| Compound | Space group | Case | Functional | Remark | Result |
|---|---|---|---|---|---|
| B_Se point defect in suspended monolayer 1T-PtSe$_2$ | - | - | r2SCAN+rVV10 + SOC | such values missed their lab check | (+1/0) donor level above the valence band -0.15 eV; (+1/0) donor level below the conduction band 1.54 eV; ε(+1/0) − E$_{vac}$ -5.90 eV; (0/-1) acceptor level above the valence band 0.66 eV; (0/-1) acceptor level below the conduction band 0.73 eV; ε(0/-1) − E$_{vac}$ -5.09 eV |
| zinc-blende GeSi | - | hafnium on the silicon site | DD-RSH-CAM | spin-orbit coupling matters here, and is left out; less sure for a partly filled d or f shell | (+1/0) donor level above the valence band 0.10 eV; (+1/0) donor level below the conduction band 0.91 eV |
| Nb on W's site in free-standing monolayer WS2 (2H) under 4% biaxial tension | - | - | HSE06 | depends on the cell's size; such values missed their lab check | (+1/0) donor level above the valence band -0.24 eV; (+1/0) donor level below the conduction band 1.62 eV; ε(+1/0) − E$_{vac}$ -6.12 eV |
| Ga substitutional at the W site of freestanding single-layer 2H-WSe$_2$ | - | - | HSE06 | such values missed their lab check | (0/-1) acceptor level above the valence band 1.16 eV; (0/-1) acceptor level below the conduction band 0.92 eV; ε(0/-1) − E$_{vac}$ -4.31 eV |
| monoclinic HfO$_2$ | P2$_1$/c | carbon on the oxygen site, O site with 3 Hf ligands, mean bond length 2.08 Å, net spin moment 0 μB when the charge is +4 and 1 μB when it is +3, metastable geometry at charge +3 | DD-r2SCAN | it has rearranged away from the named sites | (+4/+3) transition level above the valence band 3.29 eV; (+4/+3) transition level below the conduction band 3.29 eV |
| interstitial O in amorphous InGaZnO4 (cooled at 270 K/ps) | - | at a site where it rests at charge 0 as a peroxide ion, with O bonded to Ga at 1.84 Å, Zn at 2.01 Å, and O bonded to In at 2.13 Å | HSE06 | a learned potential made the glass; not checked against measurements, and a related check on crystals missed; one site in one model | (0/-2) transition level above the valence band 1.33 eV |
| 4H-SiC | - | nickel in an interstitial position, most stable geometry for each charge state | HSE06 | not checked against measurements | (+1/0) donor level above the valence band 0.69 eV; shift per unit pressure of the (+1/0) defect level measured from the valence band edge, E$_T$ − E$_V$ -7 meV/GPa; ∂(E$_{CBM}$ − ε(+1/0))/∂P 9 meV/GPa |
| In adsorbed on free-standing single-layer 2H-MoS$_2$ | - | - | dielectric-dependent range-separated hybrid r2SCAN | depends on the cell's size; such values missed their lab check | (+1/0) donor level above the valence band 1.98 eV; (+1/0) donor level below the conduction band 0.77 eV; ε(+1/0) − E$_{vac}$ -4.68 eV |
| O interstitial in amorphous In-Ga-O (In:Ga = 2:1) | - | at a site where it rests at charge 0 as a peroxide ion, with O bonded to Ga at 2.14 Å, In at 2.24 Å, In at 2.44 Å, and O bonded to Ga at 2.05 Å, In at 2.23 Å, In at 2.40 Å, In at 2.63 Å | r²SCAN | a learned potential made the glass; not checked against measurements, and a related check on crystals missed; one site in one model | (0/-2) transition level above the valence band 0.49 eV |
| zinc-blende GaAs | F-43m | vacant gallium site, most stable geometry for each charge state | HSE06 | - | (-2/-3) triple acceptor level above the valence band 0.71 eV; shift per unit pressure of the (-2/-3) defect level measured from the valence band edge, E$_T$ − E$_V$ -3 meV/GPa; ∂(E$_{CBM}$ − ε(-2/-3))/∂P 120 meV/GPa |
| Ti adsorbed on free-standing single-layer 2H-MoTe$_2$ | - | - | HSE06 | the same atoms are lower as another defect; such values missed their lab check | (+2/+1) double donor level above the valence band 0.11 eV; (+2/+1) double donor level below the conduction band 1.46 eV; ε(+2/+1) − E$_{vac}$ -5.11 eV; (+1/0) donor level above the valence band 0.92 eV; (+1/0) donor level below the conduction band 0.65 eV; ε(+1/0) − E$_{vac}$ -4.30 eV |
| Sn replacing one S atom in isolated 1L pentagonal PdS$_2$ | - | - | HSE06 | such values missed their lab check | (+1/0) donor level above the valence band -0.25 eV; (+1/0) donor level below the conduction band 2.44 eV; ε(+1/0) − E$_{vac}$ -6.45 eV; (0/-1) acceptor level above the valence band 1.82 eV; (0/-1) acceptor level below the conduction band 0.37 eV; ε(0/-1) − E$_{vac}$ -4.38 eV |
| wurtzite CdS | P63mc | Sb on S's site | DD-RSH-CAM | this method missed its lab check | (+3/+1) transition level above the valence band 0.99 eV; (+3/+1) transition level below the conduction band 1.82 eV; (+1/0) donor level above the valence band 0.99 eV; (+1/0) donor level below the conduction band 1.82 eV; (0/-1) acceptor level above the valence band 1.66 eV; (0/-1) acceptor level below the conduction band 1.15 eV |
| ScAl7N8 | Cm | interstitial Zn, an ordered alloy | DD-RSH-CAM | a lower state may be missing; not converged with the cell's size; a charge may not be stable; this method missed its lab check | (0/-1) acceptor level above the valence band 5.72 eV; (0/-1) acceptor level below the conduction band 0.30 eV |
| CuAu-I AlGaAs$_2$ | - | bismuth on the gallium site, ordered alloy | HSE06 | spin-orbit coupling matters here, and is left out | (+2/+1) double donor level above the valence band 0.39 eV; (+2/+1) double donor level below the conduction band 1.46 eV; (+1/0) donor level above the valence band 0.87 eV; (+1/0) donor level below the conduction band 0.98 eV |
| baddeleyite (ZrO$_2$) | - | tellurium on the oxygen site, O site with 3 Zr ligands, mean bond length 2.09 Å, net spin moment 0 μB when the charge is +2 and 1 μB when it is +1, metastable geometry at charge +1 | r²SCAN | it has rearranged away from the named sites; one charge is never the lowest (negative U); this method missed its lab check | (+2/+1) double donor level above the valence band 2.60 eV; (+2/+1) double donor level below the conduction band 1.55 eV |
| α-Si$_3$N$_4$ | P31c | tantalum in an interstitial position | G0W0 from r2SCAN + r2SCAN relaxation energies | a lower state may be missing; spin-orbit coupling matters here, and is left out; less sure for a partly filled d or f shell; the host's gap may be too narrow; not converged with the cell's size; not checked against measurements | (+2/+1) double donor level above the valence band 3.05 eV; (+1/-1) transition level above the valence band 5.02 eV; (-1/-2) double acceptor level above the valence band 5.56 eV |
| an adatom of Ti on free-standing monolayer h-BN | - | - | rev-vdW-DF2 | such values missed their lab check | (+2/+1) double donor level above the valence band -1.64 eV; ε(+2/+1) − E$_{vac}$ -7.61 eV; (+1/0) donor level above the valence band 1.60 eV; ε(+1/0) − E$_{vac}$ -4.37 eV |
| diamond-cubic Ge | Fd-3m | nitrogen-silicon pair (N$_\text{Ge}$–Si$_\text{Ge}$), μ$_{tot}$(q = +1) = 0 μB, μ$_{tot}$(q = 0) = 1 μB | DD-r2SCAN | one charge would lose its carrier to a band | (+1/0) donor level above the valence band -0.01 eV; (+1/0) donor level below the conduction band 0.72 eV |
| Si-I | - | silver-hydrogen pair (Ag$_\text{Si}$–H$_\text{i}$), μ$_{tot}$(q = -1) = 1 μB, μ$_{tot}$(q = -2) = 0 μB | HSE06 | one charge would lose its carrier to a band; this level is far from its measurements | (-1/-2) double acceptor level above the valence band 1.14 eV; (-1/-2) double acceptor level below the conduction band 0.00 eV |
| anatase (TiO$_2$) | - | nitrogen on the oxygen site | DD-RSH-CAM | an unsure finite-size correction; this method missed its lab check | (+5/+2) transition level above the valence band 2.57 eV; (+5/+2) transition level below the conduction band 2.09 eV |
| V_Si point defect in a suspended WSi$_2$N$_4$ monolayer | - | - | HSE06 | an unsure charge correction; such values missed their lab check | (-1/-2) double acceptor level above the valence band 1.03 eV; (-1/-2) double acceptor level below the conduction band 1.60 eV; ε(-1/-2) − E$_{vac}$ -4.45 eV |
| a vacancy of S in free-standing monolayer GeS (puckered) | - | - | rev-vdW-DF2 | an unsure charge correction; such values missed their lab check | (-1/-2) double acceptor level above the valence band 2.22 eV; (-1/-2) double acceptor level below the conduction band -0.57 eV; ε(-1/-2) − E$_{vac}$ -2.93 eV |
| bixbyite In2O3 | Ia-3 | B on In's site, on the 24d site with 6 O neighbours at a mean 2.19 Å | DD-RSH-CAM | the carriers may be the host's own; a charge may not be stable; the host's gap may be too wide | (+2/0) transition level above the valence band 2.05 eV; (+2/0) transition level below the conduction band 1.63 eV |
| monoclinic Ga$_2$O$_3$ | - | hydrogen-oxygen pair (H$_\text{i}$–O$_\text{i}$), most stable geometry for each charge state | r²SCAN | not checked against measurements | (+1/-1) transition level above the valence band 1.62 eV; shift per unit pressure of the (+1/-1) defect level measured from the valence band edge, E$_T$ − E$_V$ 17 meV/GPa; ∂(E$_{CBM}$ − ε(+1/-1))/∂P 28 meV/GPa |
| CaF2 | Fm-3m | P on F's site | HSE06 | the host's gap may be too narrow | (+4/+2) transition level above the valence band 3.97 eV; (+4/+2) transition level below the conduction band 5.48 eV; (+2/+1) double donor level above the valence band 4.63 eV; (+2/+1) double donor level below the conduction band 4.81 eV; (+1/0) donor level above the valence band 5.26 eV; (+1/0) donor level below the conduction band 4.18 eV |
| an extra Al atom in amorphous SiOCN with 11% H | - | mean over cells' lowest sites | r²SCAN | not checked against measurements; the glass is a bond-switching model | (+3/+1) transition level above the valence band 0.38 eV; (+1/0) donor level above the valence band 2.72 eV |
| Ti_Mo + H adatom pair in a suspended 2H-MoSe$_2$ monolayer | - | - | HSE06 | depends on the cell's size; the same atoms are lower as another defect; such values missed their lab check | (+1/0) donor level above the valence band -0.08 eV; (+1/0) donor level below the conduction band 2.05 eV; ε(+1/0) − E$_{vac}$ -5.80 eV |
| zinc-blende BAs | - | sulfur on the arsenic site | r2SCAN with HSE06 band edges | this method missed its lab check | (+1/0) donor level above the valence band 1.62 eV; (+1/0) donor level below the conduction band 0.21 eV |
| Te vacancy in freestanding monolayer 2H-WTe$_2$ | - | - | r2SCAN+rVV10 | such values missed their lab check | (+2/0) transition level above the valence band -0.51 eV; (+2/0) transition level below the conduction band 1.68 eV; ε(+2/0) − E$_{vac}$ -5.38 eV; (0/-1) acceptor level above the valence band 1.16 eV; (0/-1) acceptor level below the conduction band 0.02 eV; ε(0/-1) − E$_{vac}$ -3.72 eV |
| α-As$_2$Te$_3$ | C2/m | zirconium on the arsenic site, 4i lattice site, nearest-neighbour shell of 6 Te atoms, mean separation 2.87 Å | HSE06 | spin-orbit coupling matters here, and is left out; less sure for a partly filled d or f shell; a charge may not be stable; this method missed its lab check | (+1/-3) transition level above the valence band 0.68 eV; (+1/-3) transition level below the conduction band 0.08 eV |
| B-Ta2O5 | C2/c | As on Ta's site | DD-RSH-CAM | the carriers may be the host's own; a charge may not be stable | (+2/+1) double donor level above the valence band 1.16 eV; (+2/+1) double donor level below the conduction band 4.50 eV |